optB88-vdW gives AuSn₂ in R-3m a lowest zone-centre optic mode frequency (negative when imaginary) of 82.90 cm-1.